Simulation summary

(100)-oriented CrMo3C4 surface (Imm2), thickness t = 5.7 Å by BLYP -> electronic DOS in a window of about ±0.2 eV centered on the Fermi energy 0.611 states/eV per atom
BaPd2Sn2 (P4/nmm) by HSE06 -> electronic DOS in a window of about ±0.2 eV centered on the Fermi energy 0.473 states/eV per atom
CoLa4Mg (F-43m), Fe on the Co site, substitution level 1/4 by r2SCAN -> electronic DOS in a window of about ±0.4 eV centered on the Fermi energy 1.046 states/eV per atom
Ag4Pt5 (I4/mmm) by r²SCAN+SOC -> calculated E_g 0.00 eV
TlIn4I5 (Immm), neutral I vacancy (site 1 of 3), 30-atom cell by r2SCAN -> net μ_spin per cell 1 Bohr magnetons, highest spin moment of any atom 0.072 Bohr magnetons
(010)-oriented PtIr2 surface (Cmcm), thickness t = 11.6 Å by PET-OMat-S (machine-learned potential) -> specific surface energy 2.20 J/m^2
MoTaSe4 (Cm) by rVV10 -> formation energy from the elements -0.67 eV per atom
Al2PtBa (R3m) by r2SCAN -> formation energy from the elements -0.79 eV per atom
(11-20)-oriented CrLiSe2 surface (P-3m1), thickness t = 10.9 Å by PBEsol -> specific surface energy 0.87 J/m^2
Ga3Al3PAs5 (P1), neutral Al interstitial, 24-atom cell by HLE17 -> calculated largest gap near E_F 0.840 eV, calculated gap between the highest occupied and lowest unoccupied levels 0.000 eV
Al2La2SrGe4 (Cm) by EV93 -> electronic DOS in a window of about ±0.4 eV centered on the Fermi energy 0.476 states/eV per atom
RhMnTiHf, (110) thin film, approx. thickness 9 Å, Co instead of the outermost Mn by PBEsol -> workfunction 4.25 eV
NbTi2Zr3N6 (P3m1) by r2SCAN -> electronic DOS in a window of about ±0.4 eV centered on the Fermi energy 0.383 states/eV per atom
Mo13Nb3 (Pm-3m) by r2SCAN -> a 6.349 Å
Ga2Ag2Mg2Ba (R-3m) by r²SCAN+D3(BJ) -> electronic DOS in a window of about ±0.4 eV centered on the Fermi energy 0.504 states/eV per atom
TiRhPtCu (P-1) by r2SCAN -> electronic DOS in a window of about ±0.4 eV centered on the Fermi energy 0.319 states/eV per atom, G_VRH 103.0 GPa, Hill Young's modulus E_H 268.1 GPa, Poisson's ratio (Voigt–Reuss–Hill average) 0.301, polycrystalline P-wave velocity 5.423 km s⁻¹, polycrystalline shear wave velocity 2.892 km s⁻¹
Al2InSc3N6 (P2/m) by B3LYP -> calculated largest gap near E_F 2.432 eV, calculated gap between the highest occupied and lowest unoccupied levels 2.432 eV
Au6NiMg (P4/mmm), Cu on the Ni site, substitution level 1/4 by HISS -> electronic DOS in a window of about ±0.4 eV centered on the Fermi energy 0.261 states/eV per atom
Pt2TiScCa (I-4m2) by rev-vdW-DF2 -> volume 21.2 A^3/atom
(100)-oriented In3Pd2Mg2 surface (C2/m), thickness t = 4.6 Å by MS1 (remark: doubtful: it includes the strain energy of another functional's geometry) -> specific surface energy 0.99 J/m^2
Au3Pd2CuCa6 (Cmmm) by SCAN (remark: doubtful: it includes the strain energy of another functional's geometry) -> formation energy from the elements -0.72 eV per atom
InMnTi2 (P4/mmm) by MACE-MPA-0 (machine-learned potential) (remark: doubtful: it relaxed to a cell whose proportions differ from the given one's by over 8%) -> G_VRH 32.25 GPa, Hill Young's modulus E_H 87.49 GPa, elastic constant C11 193.8 GPa, elastic constant C12 37.35 GPa, elastic constant C13 89.19 GPa, elastic constant C33 107.8 GPa
NbBi2NaO6 (P21/c) by PBEsol -> G_VRH 41.76 GPa, Hill Young's modulus E_H 107.5 GPa, Poisson's ratio (Voigt–Reuss–Hill average) 0.287, polycrystalline P-wave velocity 4.264 km s⁻¹, polycrystalline shear wave velocity 2.329 km s⁻¹
WTa2, (001) thin film, approx. thickness 10 Å, V instead of the outermost Ta by LDA -> magnetization M 0.17 μB/atom
NdKS2 (R-3m) by PBEsol+U -> highest spin moment of any atom 2.961 Bohr magnetons
AgAuF5 (C2/c), Cd on the Ag site, substitution level 1/4 by LDA (remark: doubtful: it includes the strain energy of another functional's geometry) -> energy of substitution -2.99 eV
(010)-oriented strontium orthogermanate surface (Fddd), thickness t = 13.0 Å by HISS (remark: doubtful: it includes the strain energy of another functional's geometry) -> specific surface energy 1.02 J/m^2
Sn3MgO4 (C2/m), two-dimensional structure, 2 ML by rVV10 -> calculated minimum direct band gap 1.766 eV
Ca2Au3Zn6 (P-62m), (10-10) surface, 19.8 Å film by r²SCAN+SOC -> workfunction 3.76 eV
Sc3AgAl3Ge2 (P-62m), (10-10) surface, 11.7 Å film by HSE06 -> workfunction 3.27 eV
ZnPt2Si2 (C2/m), Ge on the Si site, 12.5% Ge doping by HISS -> electronic DOS in a window of about ±0.4 eV centered on the Fermi energy 0.198 states/eV per atom
β-trigermanium tetranitride, Ag on the Ge site, 8.33% Ag doping by PBEsol -> net μ_spin per cell 1 Bohr magnetons, highest spin moment of any atom 0.160 Bohr magnetons